Simulation summary

According to r2SCAN, ScP3O9 [Cc] has a net spin moment of 0.00 μ_B/atom. According to r2SCAN, harmonic, C14 Laves phase ScTc2 has a lowest Γ-point optical phonon frequency (r2SCAN, negative if imaginary) of 93 cm-1, a r2SCAN maximum zone-center phonon frequency without the nonanalytic correction of 302 cm-1, a lowest r2SCAN vibrational frequency among modes that double the unit cell (negative for an imaginary mode) of 32 cm-1, a r2SCAN imaginary soft-mode frequency (most negative value, 0 if none) of 0 cm-1, a max. phonon freq. (r2SCAN) of 302 cm-1 and a centre of gravity of the r²SCAN vibrational density of states of 171 cm-1.